Simulation summary

Within DFT-r2SCAN, gallia (C2/m, #12) (prototype: β-Ga2O3, cell: b < c < a, beta = 104°, compression ∥ [100], other σij = 0) is found to have a strain energy (at 0.8% compressive strain) of 0.4 meV/atom, a strain energy (at 2% compressive strain) of 2.1 meV/atom, a strain energy (at 4% compressive strain) of 8.2 meV/atom, a strain energy (at 6% compressive strain) of 17.6 meV/atom, a strain energy (at 8% compressive strain) of 29.7 meV/atom and a strain energy (at 8.8% compressive strain) of 34.9 meV/atom.
Within r²SCAN molecular dynamics, one impact of a neutral 50 eV Ne atom on bare m-HfO2(-111) surface (incident along the normal, aimed at a point 0.1 Å from the highest Hf atom, on a line that passes 1.69 Å from O at the top and 0.10 Å from Hf 0.9 Å below the top, slab at 0 K) (remark: the pseudopotentials make the closest collision's repulsion too high; one trajectory, not a mean) is found to have a kinetic energy of the atoms that stay (at the run's end, after 152 fs) of 5.85 eV, a gain in potential energy (at the run's end, after 152 fs) of 11.69 eV and an energy carried off by the damping that stands for the surrounding solid (at the run's end, after 152 fs) of 0.62 eV.
Within detailed balance with unit sticking on optB88-vdW//rev-vdW-DF2, CO2 adsorbed on Pt(111) (remark: the same calculation in rev-vdW-DF2 missed its lab check on binding energies) is found to have a log10 of the desorption rate constant in s⁻¹ (200 °C) of 11.8, a log10 of the desorption rate constant in s⁻¹ (300 °C) of 12.0 and a log10 of the desorption rate constant in s⁻¹ (400 °C) of 12.2.
Within rev-vdW-DF2//r²SCAN+rVV10, SnCl4/Si(100)-p(2×2), clean surface with buckled dimers (undissociated, 0.85 molecules/nm²) (remark: the same calculation in r2SCAN+rVV10 missed its lab check; partly dissociated, with a bond stretched by over 18%; at best metastable, as a reacted form is lower in r2SCAN+rVV10) is found to have an adsorption energy (negative if bound) of -4.25 eV.
The step running along the [1-11] direction on the (110) facet of ruthenium aluminide (Pm-3m, #221) (unreconstructed monatomic step, vicinal (3 2 -1) surface, terrace width 6.1 Å, Al atom with coordination number 10 (cutoff 3.09 Å)) was studied in DFT-PBEsol, where its outward displacement from the bulk site (normal to the vicinal surface) equals -0.04 Å and its mean change in its bond lengths from the bulk equals -0.8 %.
Within ωB97M-V//ωB97X-D3(BJ), the gas-phase dissociative electron attachment e⁻ + Rh(iPr-amd) → Rh + iPr-amd⁻ (iPr-amd: N,N'-diisopropylacetamidinato) (remark: not checked against measurements; a ground state's spin is unsure; spin-contaminated; an atom's spin-orbit lowering may be too small) is found to have a thermochemical threshold energy at 0 K of 1.26 eV.
the reaction H2SO4 + Si(OH)3(N(SiH3)2) → Si(OH)3(OS(O)2(OH)) + SiH3(NHSiH3) in aqueous solution (un-ionized molecules at 1 M in pure water, without explicit solvation) was studied in PBE0-D3(BJ)/SMD//B3LYP-D4 (remark: checked against only a few measurements), where its Gibbs energy of reaction at 25 °C equals -22.9 kJ/mol.
the gas-phase dissociation GeMe2(iPr) → GeMe2 + iPr was studied in ωB97M-V//ωB97X-D3(BJ) (remark: not checked against measurements; a structure keeps a stray imaginary mode), where its bond dissociation energy at 0 K equals 1.70 eV.